Computed values

Compound; Symmetry; System; Method; Remark; Result
gas-phase dissociative ionization e⁻ + SiCl(OEt) → SiCl + OEt⁺ (rearranged) + 2 e⁻; -; -; r2SCAN-D4//ωB97X-D3(BJ); not checked against measurements; thermochemical threshold at 0 K 10.97 eV
monoclinic ZrO2(010) between TiN(001) electrodes with 5.5 more O per nm²; -; "Ti atom (bonded to 5 N at 1.96 to 2.16 Å and 1 O at 2.16 Å; bonded to the added O; 2.2 Å into the electrode from the electrode's outer plane) at O on N's site (4.3 Å into the electrode from the electrode's outer plane) in a stack"; r2SCAN ΔSCF; "atoms' shifts narrowly missed their lab check; one small model of the interface"; "Ti 2p3/2 CEBE (zero at E_F, scale calibrated to one measured line) 455.34 eV; Ti 2p CLS vs. the average BE in the defect-free electrode interior 0.30 eV"
amorphous InGaZnO4 quenched at 3 K/ps; -; "O atom (neighbours Ga at 1.82 Å (which has 4 O), Zn at 1.98 Å (5 O), Zn at 2.03 Å (4 O), In at 2.24 Å (6 O); 2.3 Å from the defect) at an O vacancy (charge +2; the missing O was bonded to 2 Ga and 2 Zn; nearest metals Ga at 2.1 Å, Zn at 2.2 Å, Zn at 2.3 Å, Ga at 2.3 Å and In at 3.4 Å)"; DFT (r2SCAN); "not checked against measurements; a learned potential made the glass; without the cell's charged background, about 0.2 eV higher per unit of positive charge; with the core hole its sign may differ"; "O 1s binding energy shift in the initial-state approximation, relative to the O mean in the pristine film 0.03 eV; ΔE_B(O 1s, initial state) with respect to the same site in the defect-free cell 0.95 eV"
Na + Tc system (two neutral atoms in free space); -; lowest electronic state found, unrestricted calculation; scalar-relativistic r2SCAN; -; "2M_S at R = 0.2 Å 4; 2M_S at R = 0.25 Å 0.00; 2M_S at R = 0.3 Å 0.00; 2M_S at R = 0.35 Å 0.00; 2M_S at R = 0.4 Å 0.00; 2M_S at R = 0.45 Å 2"
clean Ru(0001); -; "HfCl4 adsorbed on a full inhibitor layer of pentanenitrile (bound by BuCN → C5H8N* + ½ H2; 2.5 per nm²), slab cell with a surface area of 1.57 nm²"; r2SCAN+rVV10; the inhibitors move aside, over an unknown barrier; "closest Cl···Ru contact, Cl of the molecule to Ru of the surface 2.47 Å; d_min(Hf_molecule–N_inhibitor) 2.16 Å; height of the precursor's Hf relative to the undisturbed layer's topmost non-H atom 0.2 Å; Bader charge of the adsorbate -0.05 e"
gas-phase reaction TeH(nPr) → Te + C3H8; -; -; CCSD(T)//PBE0-D3(BJ); "not checked against measurements; the products need a change of spin"; ΔH^‡(298 K), single step 160.4 kJ/mol
cyclo-CH2CH2CH2CH2CHCH adsorbed on Mo(110); -; -; RPBE//rev-vdW-DF2; the same calculation in rev-vdW-DF2 missed its lab check; "chemisorption or physisorption energy (negative if bound) -0.34 eV; formation energy (reference species: CH4(g), H2(g)) 5.69 eV"
porous carbon-doped oxide (SiCOH) with a methyl-to-silicon ratio of 2:3 (Si27C18O45H54 supercell); -; one Xe atom, at the limiting aperture of a single model cell, centered 2.98 Å from the closest atom of the undeformed glass, with a nearest contact of 3.35 Å from diffusant Xe to network H; PBE0-D3(BJ) on r2SCAN+rVV10 geometries; "not checked against measurements; the glass is a bond-switching model"; "overall permeation barrier along the optimal minimum-energy path (MEP) through the glass, referenced to the isolated gas species -0.21 eV; diffusion energy barrier ΔE_diff (top of the easiest pathway through the glass, with the lowest-energy site as zero) 0.08 eV"
amorphous HfO2 with 6.7 OH/nm²; -; full inhibitor layer of butyltrihydroxysilane (bound by Si(nBu)(OH)3 + OH* → SiC4H11O3* + H2O), in-plane cell area 1.19 nm², areal density of 4.2 molecules/nm²; ωB97M-V//r2SCAN+rVV10; "r2SCAN+rVV10 missed its lab check on layers' densities and losses; one patch of a glass that a learned potential made; sensitive to the site; some protons have moved"; "mean reaction energy, ΔE_rxn, per molecule -1.11 eV; reaction energy of putting back the most weakly held molecule -0.66 eV"
gaseous FeOF2⁺; -; quartet, cation of: difluorooxoiron; ωB97X-D3(BJ); a ground state's spin is unsure; "harmonic vibrational wavenumber (mode 1 of 6, in increasing order) 142 cm⁻¹; harmonic vibrational wavenumber (mode 2 of 6, in increasing order) 181 cm⁻¹; harmonic vibrational wavenumber (mode 3 of 6, in increasing order) 235 cm⁻¹; harmonic vibrational wavenumber (mode 4 of 6, in increasing order) 639 cm⁻¹; harmonic vibrational wavenumber (mode 5 of 6, in increasing order) 786 cm⁻¹; harmonic vibrational wavenumber (mode 6 of 6, in increasing order) 916 cm⁻¹"
process SiHF(SiH3)2 + H2O → HF + SiH(OH)(SiH3)2 in the aqueous phase; -; undissociated species, c = 1 mol/L, pure H2O as implicit solvent only; DLPNO-CCSD(T)/CBS//B3LYP-D4 plus ωB97M-V/SMD solvation; "checked against only a few measurements; the continuum hydrates HF too weakly"; free-energy change ΔG from reactants to products at 25 °C 31.5 kJ/mol
dried a-SiO2 with strained, exposed Si sites and 1.4 free OH/nm²; -; Si3H8 adsorbed, slab cell with a surface area of 1.45 nm²; transition-state theory on HSE06-D3(BJ)//r2SCAN+rVV10; "not checked against measurements; one patch of a glass that a learned potential made; the slab has a lower form"; "Arrhenius activation energy of molecular desorption at 250 °C 0.63 eV; common logarithm of k_des in s⁻¹ for the molecularly adsorbed species leaving intact at 150 °C 9.6; common logarithm of k_des in s⁻¹ for the molecularly adsorbed species leaving intact at 250 °C 11.1; common logarithm of k_des in s⁻¹ for the molecularly adsorbed species leaving intact at 350 °C 12.0; common logarithm of k_des in s⁻¹ for the molecularly adsorbed species leaving intact at 450 °C 12.7"
Ge (germanium); Fd-3m; Ga dopant at an Ge lattice site, 1/2⟨110⟩{001} Lomer edge dislocation,, Burgers vector 1/2⟨110⟩, line along ⟨110⟩, glide plane (001), core structure: 5/7 ring, one defect per 16.1 Å of line; DFT (r2SCAN); the crystal between the cell's cores is strongly sheared; "shortest interatomic distance from Ga in the bulk crystal (charge state -1) 2.43 Å; net charge on the gallium atom from Löwdin population analysis, for the bulk defect with total charge -1 -0.12 e"
second transition state in the aqueous cleavage of the Si-N bond of Si(NH2)2(OH)-NHSiH3 (a cluster model of silicon nitride) by F⁻; -; "3 further explicit waters, etchant at 1 mol/L, associative path; at this point: H transfer"; ωB97M-V/SMD//B3LYP-D4; -; "Wiberg bond order between the central Si and the leaving N 0.47; IAO net charge q(Si) of the central atom 1.79 e; IAO charge on the leaving N -1.03 e"
bare (100)-oriented silicon surface with asymmetric dimers in a primitive (2×2) pattern; -; Si atom (bonded to 3 Cl and Si) of intact adsorbed Si2Cl6, 0.85 nm⁻² coverage; r2SCAN ΔSCF on r2SCAN+rVV10 geometries; "its lab check passed, but had no case like this; at best metastable, as a reacted form is lower; less sure, as electrons probably drifted into a level that the hole pulls down"; "BE(Si 2p3/2) relative to E_vac of the surface prior to adsorption (single-line experimental calibration) 107.10 eV; Si 2p3/2 chemical shift referenced to the substrate's own Si 2p3/2 line 2.86 eV; screening component of the substrate-referenced silicon 2p3/2 binding-energy shift 0.98 eV"
polar o-phase (Pca21) Hf0.5Zr0.5O2 (111) film with 5 layers of metal ions and vacuum on both sides; -; P ∥ c, alternating Hf/Zr planes, 1 H2O(ads) per face and 1 H⁺ moved (P+ face → P− face) per 45 Å²; r2SCAN+rVV10; not checked against measurements; "polar displacement ratio u_mid/u_bulk (mid-film component along u_bulk) 103 %; abs. IP polar displacement, cations vs. anions, film center 0.240 Å; cation off-centering with respect to the anion sublattice in the middle of the film, toward the positive face 0.177 Å"
β-Si3N4(0001) surface with 6.0 NH2 and 6.0 NH groups per nm²; -; "C atom (in C5HF6O2, which has no bond to the surface; bonded to H and 2 C) of reacted hexafluoroacetylacetone (enol) (split into C5HF6O2 (with no bond to the surface) and H (on N)), 0.67 nm⁻² coverage"; r2SCAN ΔSCF on r2SCAN+rVV10 geometries; "its lab check passed, but had no case like this; other products may be lower"; BE(C 1s) relative to E_vac of the surface prior to adsorption (single-line experimental calibration) 288.23 eV
bare C54-TiSi2(001); -; "O atom (in ClMoO2; bonded to Mo, and to Si and Ti of the surface) of reacted MoO2Cl2 (split into ClMoO2 (on Si and Ti) and Cl (on Ti)), coverage 0.64 per nm²"; PBEsol ΔSCF on r2SCAN+rVV10 geometries; "its lab check passed, but had no case like this; the thin slab distorts; the surface is metastable, as it has a lower form; other products may be lower"; oxygen 1s electron binding energy below the Fermi level after calibration against a single experimental peak 530.71 eV
bixbyite In2O3; Ia-3; Mg on In's site next to a vacancy of In, charge 0, spin 1, on the In site with 6 O at a mean 2.18 Å and the In site with 6 O at a mean 2.19 Å, about C1 symmetry, nucleus: O with 1 O at 1.21 Å, with the most spin; hybrid DFT (HSE06); -; "¹⁷O hyperfine coupling (A_xx + A_yy + A_zz)/3 -40.8 MHz; ¹⁷O dipolar hyperfine coupling T (A∥ = a_iso + 2T) 45.0 MHz; nuclear quadrupole coupling constant of ¹⁷O -9.01 MHz; nuclear quadrupole coupling asymmetry η 0.12; net spin within the atom's Voronoi cell 0.956 electrons; s-orbital spin population in the atom's PAW sphere 0.015 electrons"
cation-codoped polar orthorhombic HfO2 containing Sc (9.38% of cation sites) and P (9.38% of cation sites); -; fully relaxed, one Hf26Sc3P3O64 special quasirandom structure (SQS), single-domain, x_1 along the long axis and x_3 along P, with P referenced to fluorite; DFT (r2SCAN); not checked against measurements; "second-order elastic constant C11 254 GPa; second-order elastic constant C22 308 GPa; second-order elastic constant C33 323 GPa; second-order elastic constant C23 127 GPa; second-order elastic constant C13 80 GPa; second-order elastic constant C12 98 GPa"
gaseous TeF2⁻; -; doublet, anion of: tellurium difluoride; ωB97X-D3(BJ); -; "harmonic vibrational wavenumber (mode 1 of 4, in increasing order) 71 cm⁻¹; harmonic vibrational wavenumber (mode 2 of 4, in increasing order) 190 cm⁻¹; harmonic vibrational wavenumber (mode 3 of 4, in increasing order) 392 cm⁻¹; harmonic vibrational wavenumber (mode 4 of 4, in increasing order) 432 cm⁻¹"
sinoite (disilicon dinitride oxide); -; nitrogen–silicon divacancy (V_N–V_Si), charge 0, spin 1/2, about C1 symmetry, nucleus: N with 2 Si at 1.71 to 1.72 Å, with the most spin; r2SCAN on HSE06 geometries; -; "¹⁴N nuclear quadrupole coupling constant 5.27 MHz; net spin within the atom's Voronoi cell 0.834 electrons"
amorphous multicomponent oxide with In, Ga and Zn cations in a mole ratio of 1:4:1; -; "O atom (bonded to 1 In and 2 Ga; 3.11 Å from the defect) at an O vacancy (charge 0; the missing O was bonded to 1 In and 2 Ga; nearest metals Ga at 1.3 Å, Ga at 1.7 Å, In at 2.5 Å, Ga at 3.1 Å and Ga at 3.4 Å)"; DFT (r2SCAN); "such values missed their lab check; a learned potential made the glass"; "¹⁷O quadrupolar coupling constant C_Q 6.00 MHz; asymmetry parameter of the nuclear quadrupole interaction 0.13"
Ta2N; P-31m; Al migration by the vacancy mechanism, on Ta's site, paired with a vacancy of Ta; PBEsol on r2SCAN geometries; not checked against measurements; vacancy–solute binding energy, positive for attraction 0.10 eV
the gas-phase dissociation GeBr3I → GeBr2I + Br; -; -; ωB97M-V//ωB97X-D3(BJ); not checked against measurements; bond dissociation energy D_0 2.92 eV
wurtzite AlN; P63mc; vacancy of Al next to interstitial H, charge -2, atom: N with 3 Al at 1.79 to 1.80 Å, 2.1 Å from the defect; HSE06 ΔSCF on r2SCAN geometries; such values missed their lab check; N 1s core-level shift relative to the perfect crystal -2.58 eV
electron-impact fragmentation of SiF2ClI gas into the cation SiFClI⁺ and the atomic anion F⁻; -; -; r2SCAN-D4//ωB97X-D3(BJ); not checked against measurements; thermochemical threshold at 0 K 11.08 eV
B-tantala; -; H at an interstitial site (H_i), under the most favourable growth conditions for the dopant, Δμ_H = -0.71 eV relative to the elemental phase; r2SCAN with HSE06 band edges + a polaron self-interaction correction; "a lower state may be missing; not checked against measurements"; defect formation energy at the valence band maximum (q = 0) 1.66 eV
Sb on In's site beside a vacancy of Se in free-standing monolayer InSe; -; -; hybrid DFT (HSE06); not checked against measurements; formation energy when neutral (from solid Sb, solid In and solid Se) 3.38 eV
CaMgSi2O6 glass; -; reaction Si-O + H2O → Si-OH + H-O of one molecule with one Si-O bond, local environment of one typical 1.68 Å bond: 4 O around the attacked Si, 2 Si and 1 Ca around the leaving O, whose remaining bonds make 89° and 124° with that bond; r2SCAN+rVV10; "this method missed its lab check on reaction energies; a learned potential made the glass; other bonds change too; the search is unsure in glasses with a metal; includes a lasting rearrangement of the glass"; "Gibbs free energy of reaction at 25 °C with each gas at 1 bar 0.92 eV; Gibbs free energy of reaction at 400 °C with each gas at 1 bar 1.55 eV; Gibbs free energy of reaction at 900 °C with each gas at 1 bar 2.36 eV"
the gas-phase dissociative electron attachment e⁻ + Co(CO)3(NO) → Co(CO)3 + NO⁻; -; -; ωB97M-V//ωB97X-D3(BJ); "not checked against measurements; spin-contaminated"; thermochemical threshold at 0 K 1.47 eV
fifth intermediate in the aqueous cleavage of the Si-N bond of Si(NH2)3-NHSiH3 (a cluster model of silicon nitride) by acetic acid; -; "3 further explicit waters, etchant at 1 mol/L, associative path; at this point: adduct"; B3LYP-D4/C-PCM; -; length of the Si–N bond to the leaving group 2.025 Å